Computed values

Compound  Symmetry  Method  Result
Pd₈BBi₂  C2/m, No. 12  DFT-r2SCAN  4d-projected electron count per Pd site in the occupied bands 9.3; DOS-weighted average of E − E_F over occupied Pd 4d states -2.78 eV; 2p-projected electron count per B site in the occupied bands 2.3; DOS-weighted average of E − E_F over occupied B 2p states -4.92 eV; 6s-projected electron count per Bi site in the occupied bands 1.7; DOS-weighted average of E − E_F over occupied Bi 6s states -11.21 eV
RbNpSnTe₃  P2₁/m, No. 11  r2SCAN+rVV10  4p-projected electron count per Rb site in the occupied bands 6.0; centre of gravity of the occupied Rb 4p states with respect to the top of the valence band -11.91 eV; 6d-projected electron count per Np site in the occupied bands 2.0; 5f-projected electron count per Np site in the occupied bands 4.2; centre of gravity of the occupied Np 5f states with respect to the top of the valence band -0.73 eV; 5s-projected electron count per Sn site in the occupied bands 1.7
K₂CuP₄O₁₂  Cc, No. 9  r2SCAN+U  2p-projected electron count per O site in the occupied bands 5.0; centre of gravity of the occupied O 2p states with respect to the top of the valence band -2.86 eV
GaCr₄S₈  F4̄3m, No. 216  DFT-r2SCAN  4s-projected electron count per Ga site in the occupied bands 1.0; DOS-weighted average of E − E_F over occupied Ga 4s states -8.41 eV; 4p-projected electron count per Ga site in the occupied bands 1.6; 3d-projected electron count per Cr site in the occupied bands 4.7; DOS-weighted average of E − E_F over occupied Cr 3d states -2.29 eV; 3p-projected electron count per S site in the occupied bands 4.6
BaNiIO6  P312  DFT-r2SCAN  2p-projected electron count per O site in the occupied bands 4.9; centre of gravity of the occupied O 2p states with respect to the top of the valence band -3.48 eV
Bi₆Ti₃MoO₁₈  P1, No. 1  DFT-r2SCAN  4d-projected electron count per Mo site in the occupied bands 3.3; centre of gravity of the occupied Mo 4d states with respect to the top of the valence band -4.71 eV; 2p-projected electron count per O site in the occupied bands 4.9; centre of gravity of the occupied O 2p states with respect to the top of the valence band -2.51 eV
TaNb₂WSe₈  Imm2, No. 44  r2SCAN+rVV10  5d-projected electron count per Ta site in the occupied bands 3.9; 4d-projected electron count per Nb site in the occupied bands 4.1; DOS-weighted average of E − E_F over occupied Nb 4d states -2.83 eV; 5d-projected electron count per W site in the occupied bands 4.9; DOS-weighted average of E − E_F over occupied W 5d states -2.78 eV; 4p-projected electron count per Se site in the occupied bands 4.3
Sr₂SbCl  I4₁/amd, No. 141  r2SCAN+rVV10  5s-projected electron count per Sb site in the occupied bands 1.8; centre of gravity of the occupied Sb 5s states with respect to the top of the valence band -8.08 eV; 5p-projected electron count per Sb site in the occupied bands 5.0; centre of gravity of the occupied Sb 5p states with respect to the top of the valence band -1.15 eV; 3p-projected electron count per Cl site in the occupied bands 5.8; centre of gravity of the occupied Cl 3p states with respect to the top of the valence band -5.42 eV
Zr4Ti3Co2  C2/m  DFT-r2SCAN  4d-projected electron count per Zr site in the occupied bands 3.2; DOS-weighted average of E − E_F over occupied Zr 4d states -1.53 eV; 3d-projected electron count per Ti site in the occupied bands 2.9; DOS-weighted average of E − E_F over occupied Ti 3d states -1.62 eV; 3d-projected electron count per Co site in the occupied bands 7.9; DOS-weighted average of E − E_F over occupied Co 3d states -2.25 eV
ScCuIn₅  P4/mmm, No. 123  DFT-r2SCAN  5p-projected electron count per In site in the occupied bands 2.1; DOS-weighted average of E − E_F over occupied In 5p states -3.65 eV
RbInSn₂Cl₆  C2/c, No. 15  r2SCAN+rVV10  4p-projected electron count per Rb site in the occupied bands 6.0; centre of gravity of the occupied Rb 4p states with respect to the top of the valence band -9.80 eV; 5s-projected electron count per In site in the occupied bands 1.8; centre of gravity of the occupied In 5s states with respect to the top of the valence band -2.18 eV; 5p-projected electron count per In site in the occupied bands 0.9; 5s-projected electron count per Sn site in the occupied bands 1.8
Cr₅O₁₂  Pbcn, No. 60  r2SCAN+U  3d-projected electron count per Cr site in the occupied bands 3.9; centre of gravity of the occupied Cr 3d states with respect to the top of the valence band -3.54 eV; 2p-projected electron count per O site in the occupied bands 4.7; centre of gravity of the occupied O 2p states with respect to the top of the valence band -3.05 eV
TaAt4  C2/m  r2SCAN+rVV10  5d-projected electron count per Ta site in the occupied bands 3.8; centre of gravity of the occupied Ta 5d states with respect to the top of the valence band -2.68 eV; 6p-projected electron count per At site in the occupied bands 5.1; centre of gravity of the occupied At 6p states with respect to the top of the valence band -2.66 eV
TaRh3Al2  P4/mmm  DFT-r2SCAN  5d-projected electron count per Ta site in the occupied bands 3.8; DOS-weighted average of E − E_F over occupied Ta 5d states -2.57 eV; 4d-projected electron count per Rh site in the occupied bands 8.4; DOS-weighted average of E − E_F over occupied Rh 4d states -3.18 eV; 3p-projected electron count per Al site in the occupied bands 2.1; DOS-weighted average of E − E_F over occupied Al 3p states -4.34 eV
PtUSe₄  P2/m, No. 10  r2SCAN+rVV10  5d-projected electron count per Pt site in the occupied bands 8.5; DOS-weighted average of E − E_F over occupied Pt 5d states -4.35 eV; 6d-projected electron count per U site in the occupied bands 2.6; 5f-projected electron count per U site in the occupied bands 2.9; DOS-weighted average of E − E_F over occupied U 5f states -1.09 eV; 4p-projected electron count per Se site in the occupied bands 4.2
Ti6Zn5In  Immm  DFT-r2SCAN  5p-projected electron count per In site in the occupied bands 3.1; DOS-weighted average of E − E_F over occupied In 5p states -2.89 eV
TaSeS  R3m, No. 160  r2SCAN+rVV10  5d-projected electron count per Ta site in the occupied bands 3.8; 4p-projected electron count per Se site in the occupied bands 4.3; DOS-weighted average of E − E_F over occupied Se 4p states -3.03 eV; 3p-projected electron count per S site in the occupied bands 4.4; DOS-weighted average of E − E_F over occupied S 3p states -3.62 eV
Ca₂NiPd₄Ge₃  P4̄m2, No. 115  DFT-r2SCAN  3d-projected electron count per Ni site in the occupied bands 9.0; DOS-weighted average of E − E_F over occupied Ni 3d states -1.20 eV; 4d-projected electron count per Pd site in the occupied bands 9.3; DOS-weighted average of E − E_F over occupied Pd 4d states -3.70 eV; 4s-projected electron count per Ge site in the occupied bands 1.5; DOS-weighted average of E − E_F over occupied Ge 4s states -9.00 eV
La2GaAl  P21/m  DFT-r2SCAN  5d-projected electron count per La site in the occupied bands 2.1; DOS-weighted average of E − E_F over occupied La 5d states -1.26 eV; 4f-projected electron count per La site in the occupied bands 0.1; DOS-weighted average of E − E_F over occupied La 4f states -0.87 eV; 4s-projected electron count per Ga site in the occupied bands 1.1; DOS-weighted average of E − E_F over occupied Ga 4s states -5.94 eV
CsBa₂SnS₄Cl  I4/mcm, No. 140  r2SCAN+rVV10  5p-projected electron count per Sn site in the occupied bands 2.0; 3p-projected electron count per S site in the occupied bands 5.1; centre of gravity of the occupied S 3p states with respect to the top of the valence band -1.26 eV; 3p-projected electron count per Cl site in the occupied bands 5.8; centre of gravity of the occupied Cl 3p states with respect to the top of the valence band -2.40 eV
NiRhIrPt  P4mm, No. 99  DFT-r2SCAN  3d-projected electron count per Ni site in the occupied bands 8.7; DOS-weighted average of E − E_F over occupied Ni 3d states -2.03 eV; 4d-projected electron count per Rh site in the occupied bands 8.2; DOS-weighted average of E − E_F over occupied Rh 4d states -3.16 eV; 5d-projected electron count per Ir site in the occupied bands 7.8; DOS-weighted average of E − E_F over occupied Ir 5d states -3.80 eV
Y₅BiTe₅  C2/m, No. 12  r2SCAN+rVV10  4d-projected electron count per Y site in the occupied bands 2.1; 6s-projected electron count per Bi site in the occupied bands 1.6; DOS-weighted average of E − E_F over occupied Bi 6s states -11.61 eV; 6p-projected electron count per Bi site in the occupied bands 3.9; DOS-weighted average of E − E_F over occupied Bi 6p states -3.02 eV; 5s-projected electron count per Te site in the occupied bands 1.7
BaSrHfZrO6  F-43m  DFT-r2SCAN  5p-projected electron count per Ba site in the occupied bands 5.9; centre of gravity of the occupied Ba 5p states with respect to the top of the valence band -10.54 eV; 5d-projected electron count per Hf site in the occupied bands 1.8; centre of gravity of the occupied Hf 5d states with respect to the top of the valence band -2.84 eV; 4d-projected electron count per Zr site in the occupied bands 1.8; centre of gravity of the occupied Zr 4d states with respect to the top of the valence band -2.86 eV
CoSnO3  R3c  r2SCAN+U  3d-projected electron count per Co site in the occupied bands 7.2; centre of gravity of the occupied Co 3d states with respect to the top of the valence band -2.51 eV; 5s-projected electron count per Sn site in the occupied bands 0.6; centre of gravity of the occupied Sn 5s states with respect to the top of the valence band -7.22 eV; 5p-projected electron count per Sn site in the occupied bands 0.9; centre of gravity of the occupied Sn 5p states with respect to the top of the valence band -4.85 eV
Nb₁₄RhZn  Cmmm, No. 65  DFT-r2SCAN  4d-projected electron count per Nb site in the occupied bands 4.3; DOS-weighted average of E − E_F over occupied Nb 4d states -1.79 eV; 4d-projected electron count per Rh site in the occupied bands 8.1; DOS-weighted average of E − E_F over occupied Rh 4d states -3.29 eV; 3d-projected electron count per Zn site in the occupied bands 9.9; DOS-weighted average of E − E_F over occupied Zn 3d states -7.23 eV
Cs₂LiGaF₆  P3̄m1, No. 164  DFT-r2SCAN  5p-projected electron count per Cs site in the occupied bands 5.9; centre of gravity of the occupied Cs 5p states with respect to the top of the valence band -4.08 eV; 4s-projected electron count per Ga site in the occupied bands 0.4; centre of gravity of the occupied Ga 4s states with respect to the top of the valence band -4.33 eV; 4p-projected electron count per Ga site in the occupied bands 0.6; centre of gravity of the occupied Ga 4p states with respect to the top of the valence band -2.52 eV
MgHf4SnC2  P-6m2  DFT-r2SCAN  5d-projected electron count per Hf site in the occupied bands 3.0; DOS-weighted average of E − E_F over occupied Hf 5d states -2.72 eV; 5s-projected electron count per Sn site in the occupied bands 1.4; DOS-weighted average of E − E_F over occupied Sn 5s states -7.83 eV; 5p-projected electron count per Sn site in the occupied bands 2.8; DOS-weighted average of E − E_F over occupied Sn 5p states -3.38 eV
PrMoO₄Cl  P2₁/c, No. 14  DFT-r2SCAN  5d-projected electron count per Pr site in the occupied bands 1.1; centre of gravity of the occupied Pr 5d states with respect to the top of the valence band -2.77 eV; 4d-projected electron count per Mo site in the occupied bands 3.3; centre of gravity of the occupied Mo 4d states with respect to the top of the valence band -4.28 eV; 2p-projected electron count per O site in the occupied bands 4.7; centre of gravity of the occupied O 2p states with respect to the top of the valence band -2.49 eV
Zr₅C₃As₂  R3̄m, No. 166  DFT-r2SCAN  4d-projected electron count per Zr site in the occupied bands 2.9; 2p-projected electron count per C site in the occupied bands 3.3; DOS-weighted average of E − E_F over occupied C 2p states -2.96 eV; 4s-projected electron count per As site in the occupied bands 1.5; DOS-weighted average of E − E_F over occupied As 4s states -10.96 eV; 4p-projected electron count per As site in the occupied bands 3.8
Rh3Al16  Ccce  DFT-r2SCAN  4d-projected electron count per Rh site in the occupied bands 8.5; DOS-weighted average of E − E_F over occupied Rh 4d states -3.85 eV; 3p-projected electron count per Al site in the occupied bands 2.1; DOS-weighted average of E − E_F over occupied Al 3p states -4.01 eV
CaAl₂SiO₆  Cc, No. 9  DFT-r2SCAN  3p-projected electron count per Al site in the occupied bands 0.7; centre of gravity of the occupied Al 3p states with respect to the top of the valence band -3.42 eV; 3p-projected electron count per Si site in the occupied bands 0.9; centre of gravity of the occupied Si 3p states with respect to the top of the valence band -5.21 eV; 2p-projected electron count per O site in the occupied bands 5.2; centre of gravity of the occupied O 2p states with respect to the top of the valence band -2.57 eV
Ba2InOsO6  Fm-3m  DFT-r2SCAN  5p-projected electron count per Ba site in the occupied bands 5.9; centre of gravity of the occupied Ba 5p states with respect to the top of the valence band -11.87 eV; 5s-projected electron count per In site in the occupied bands 0.5; centre of gravity of the occupied In 5s states with respect to the top of the valence band -7.42 eV; 5p-projected electron count per In site in the occupied bands 0.7; centre of gravity of the occupied In 5p states with respect to the top of the valence band -5.26 eV